[r2SCAN+rVV10] cubic Sc-Pd-Pb compound ScPd2Pb (No. 225), (110) surface, thickness t = 9.3 Å (remark: doubtful: it includes the strain energy of another functional's geometry): E_surf = 1.2 J/m2
[hybrid DFT (HSE06)] tetragonal lanthanum tin telluride La5SnTe4 (No. 87), (100) surface, thickness t = 10.2 Å (remark: doubtful: it includes the strain energy of another functional's geometry): E_surf = 0.7 J/m2